First-principles data

* CoZnGe (P4/nmm): r2SCAN cobalt electric field gradient (Vzz) -2.22 ×10²¹ V/m², EFG asymmetry parameter η at the Co site 0.00, Co quadrupolar coupling magnitude 22.6 MHz, Co NQR frequency ν_NQR (highest line) 4.84 MHz, zinc electric field gradient (Vzz) -4.26 ×10²¹ V/m², EFG asymmetry parameter η at the Zn site 0.00
* Na₃CdIn₃Br₈ (R3̄m): r²SCAN+rVV10 sodium electric field gradient (Vzz) 0.173 ×10²¹ V/m², EFG asymmetry parameter η at the Na site 0.20, Na quadrupolar coupling magnitude 0.435 MHz, Na NQR frequency ν_NQR (highest line) 0.219 MHz, cadmium electric field gradient (Vzz) 0.39 ×10²¹ V/m², EFG asymmetry parameter η at the Cd site 0.00
* Ca₂Ag₃ (Cmce): r2SCAN calcium electric field gradient (Vzz) -1.21 ×10²¹ V/m², EFG asymmetry parameter η at the Ca site 0.43, Ca quadrupolar coupling magnitude 1.20 MHz, Ca NQR frequency ν_NQR (highest line) 0.251 MHz
* LaY₂ScS₆ (R3): r²SCAN+rVV10 lanthanum electric field gradient (Vzz) 6.66 ×10²¹ V/m², EFG asymmetry parameter η at the La site 0.00, La quadrupolar coupling magnitude 33.2 MHz, La NQR frequency ν_NQR (highest line) 7.11 MHz, scandium electric field gradient (Vzz) -0.136 ×10²¹ V/m², EFG asymmetry parameter η at the Sc site 0.00